Within PET-OMat-S (machine-learned potential), trigonal CaLaAg2As2 [P-3m1] is found to have a formation energy of -0.77 eV per atom.
BaMo2O4 [Imma] was studied in PBEsol, where its formation energy equals -1.79 eV per atom.
rhombohedral TeSO6 [R-3] was studied in r2SCAN, where its formation energy equals -0.62 eV per atom.
Within optB88-vdW, tetragonal TaNbPd2 [P4/mmm] is found to have a formation energy of -0.32 eV per atom.
cubic MgSr2Zn [Fm-3m] was studied in PBEsol, where its formation energy equals -0.06 eV per atom.
Within PBEsol+D3(BJ), tetragonal Mg5STe4 [I-4] is found to have a formation energy of -0.89 eV per atom.
Within PET-OMat-S (machine-learned potential), Y3Pd2Zn [P4/mmm] is found to have a formation energy of -0.72 eV per atom.
Within r2SCAN, tetragonal CrAu5 [P4/mmm] (remark: not the ground state) is found to have a formation energy of 0.00 eV per atom.
Within LAK, In3AlN3P [P3m1] (remark: doubtful: it includes the strain energy of another functional's geometry) is found to have a formation energy of -0.36 eV per atom.
Within PET-OMat-S (machine-learned potential), orthorhombic Zr2CdN [Cmcm] is found to have a formation energy of -1.04 eV per atom.
hexagonal KF2H [P63/mmc] was studied in r2SCAN, where its formation energy equals -2.41 eV per atom. In experiments on KF2H (tetragonal, I4/mcm), the formation enthalpy is -928 kJ/mol.
tetragonal In2AlBSb4 [P-42m] was studied in PET-MAD-S 1.6 (machine-learned potential), where its formation energy equals 0.03 eV per atom.
tetragonal AuSbSn [P4/nmm] was studied in PET-OMAD-S (machine-learned potential) (remark: doubtful: it relaxed to a cell whose proportions differ from the given one's by over 8%), where its formation energy equals 0.03 eV per atom.
Within PBEsol, tetragonal LaRhSi [P4/nmm] is found to have a formation energy of -0.97 eV per atom.
Within r2SCAN, MgHfFe4 [F-43m] is found to have a formation energy of -0.03 eV per atom.
ZnHg5Te6 [I222] was studied in r2SCAN, where its formation energy equals -0.17 eV per atom.
orthorhombic InGa5PAs5 [Pmm2] was studied in PET-OMat-S (machine-learned potential), where its formation energy equals -0.31 eV per atom.
Within PBEsol, orthorhombic InAl3P2As2 [Amm2] is found to have a formation energy of -0.41 eV per atom.
Within r2SCAN, hexagonal TiSn2C3 [P63mc] is found to have a formation energy of 0.38 eV per atom.
Within r2SCAN, monoclinic Mg2Zn2SnSiO8 [C2/m] is found to have a formation energy of -2.32 eV per atom.
Within OFR2, rhombohedral SrAl2P2 [R-3m] is found to have a formation energy of -0.80 eV per atom.
Na2CdSnCl6 [R3] was studied in PBEsol, where its formation energy equals -1.39 eV per atom.
Within LDA, trigonal B3N2Sb [P3m1] (remark: doubtful: it includes the strain energy of another functional's geometry) is found to have a formation energy of -0.09 eV per atom.
Within LDA, tetragonal RhCuAl2 [P4/mmm] (remark: doubtful: it includes the strain energy of another functional's geometry) is found to have a formation energy of -0.65 eV per atom.